First-principles data

Compound & Symmetry & Case & Method & Specific surface energy [J/m2] \\
\hline
Sc9Ti2Ta2C11 & P-1 & (1-14) surface & DFT-r2SCAN & 1.42 \\
Ho2InGe2 & P4/mbm & (201) surface & DFT-r2SCAN & 0.94 \\
cubic ordered IrGa$_{0.5}$Al$_{0.5}$ & #225 & (210) facet & DFT-r2SCAN & 1.92 \\
orthorhombic Ba$_2$Sc$_2$O$_5$ & #55 & (110) facet & DFT-r2SCAN & 0.83 \\
trigonal Ti$_3$N$_4$ & #164 & (0001) facet & DFT-r2SCAN & 0.74 \\
monoclinic ZnInGaON$_2$ & #9 & (110) facet & DFT-r2SCAN & 1.35 \\
orthorhombic PdAl$_3$ & #63 & (112) facet & DFT-PBEsol & 1.16 \\
rhombohedral KIn$_3$Cl$_4$ & #160 & (10$\bar{1}$0) facet & r²SCAN+rVV10 & 0.24 \\